## Cu$_3$PdLa$_2$Ge$_4$ [P$\bar{4}$m2], neutral antisite palladium on the copper sublattice ($\mathrm{Pd_{Cu}}$) (5-fold site), calculated in a cell of 30 atoms
HSE06 results
average DOS within approximately ±0.4 eV of the Fermi level: 0.352 states/eV per atom

## Au$_3$Pt [P$\bar{6}$m2], silver substituting for platinum ($\mathrm{Ag_{Pt}}$), sublattice concentration 1/9
PBEsol results
remark: doubtful
average DOS within approximately ±0.4 eV of the Fermi level: 0.423 states/eV per atom

## (010) BiLa$_6$Se$_5$ surface [C2/m], film thickness 6.5 Å
PBEsol results
calculated VBM–CBM gap: 0.00 eV

## TaHfGe [I4/mmm]
PBEsol results
c$_{33}$: 337.9 GPa
c$_{44}$: 79.95 GPa
Poisson's ratio (Hill): 0.321

## KTlCl2 [R3m]
PBEsol results
cell volume per atom: 31.0 Å³ per atom

## Hf2TiSiGe [Cm]
HSE06 results
cell volume per atom: 17.8 Å³ per atom

## (10$\bar{1}$0) Ni$_5$Mo surface [P$\bar{6}$2m], film thickness 11.3 Å
LDA results
average DOS within approximately ±0.2 eV of the Fermi level: 1.186 states/eV per atom

## B2 CuPd, tantalum substituting for palladium ($\mathrm{Ta_{Pd}}$), sublattice concentration 1/16
r2SCAN+D3(BJ) results
substitutional energy: -0.27 eV

## (100) Ga$_2$CuPtCa surface [I$\bar{4}$m2], film thickness 8.2 Å
LDA results
E$_{vac}$ − E$_F$: 3.92 eV

## Rh$_5$Ge$_7$ [I4mm], silicon substituting for germanium ($\mathrm{Si_{Ge}}$) (site 1 of 3), sublattice concentration 1/21
PET-OMat-S (machine-learned potential) results
substitutional energy: -0.22 eV

## V$_2$PbBa$_3$O$_8$ [Amm2]
HSE06 results
remark: doubtful: the cells may differ in a second way, such as a distortion that only some of them made, so their differences needn't come from the stated change
calculated VBM–CBM gap: 2.28 eV

## (110) Pt$_2$YBa surface [P4/mmm], film thickness 10.1 Å
LDA results
E$_{vac}$ − E$_F$: 2.84 eV

## MgBaAsH [P3m1]
DD-RSH-CAM results
calculated VBM–CBM gap: 2.51 eV

## Hf$_4$MgN$_5$ [I4/m]
HSE06 results
calculated VBM–CBM gap: 0.00 eV

## Hg$_3$Cd$_3$S$_2$Te$_4$ [Pm], neutral vacancy on the tellurium sublattice ($\mathrm{V_{Te}}$) (site 2 of 4), pure-element reservoirs, 24-atom supercell
LDA results
remark: doubtful: it includes the strain energy of another functional's geometry
formation energy: 2.03 eV

## V4Se3S [Pm]
PBEsol results
average DOS within approximately ±0.4 eV of the Fermi level: 0.913 states/eV per atom
energy of mixing ΔE$_{mix}$ (reference states: VS and VSe, both in space group Pnma): 15.94 meV per atom

## Nb2RuPd5 [Pbam], neutral O interstitial, 32-atom cell, from the pure elements
MACE-MPA-0 (machine-learned potential) results
formation energy: -0.47 eV

## Cd$_3$MgS$_2$Se$_2$ [Fmm2], arsenic substituting for sulfur ($\mathrm{As_{S}}$), sublattice concentration 1/8
HSE06 results
calculated widest DOS gap near the Fermi level E$_F$: 0.881 eV
calculated HOMO-LUMO gap: 0.678 eV
total spin magnetic moment of the cell: 1 μ_B
maximum local spin moment: 0.414 μ_B

## CsNi2F6 [I41/amd], neutral Cs vacancy, 36-atom cell, from the pure elements
BEEF-vdW results
remark: doubtful: it includes the strain energy of another functional's geometry
formation energy: 5.36 eV

## UAgLiF$_8$ [I$\bar{4}$m2]
HSE06 results
maximum phonon frequency at Γ (simulation cell): 586.4 1/cm

## WMo$_5$Nb [Pm]
optB88-vdW results
calculated VBM–CBM gap: 0.00 eV

## (110) Ti$_6$N$_5$ surface [C2/m], film thickness 4.3 Å
PET-MAD-S 1.6 (machine-learned potential) results
specific surface energy: 2.88 J/m^2

## GaPdZr$_2$ [P4/mmm]
PBEsol results
bulk modulus B: 131 GPa

## TiMg$_4$SiO$_8$ [C2/m]
r2SCAN results
unit-cell parameter a: 10.17 Å
cell length b: 5.854 Å
unit-cell edge length c: 5.826 Å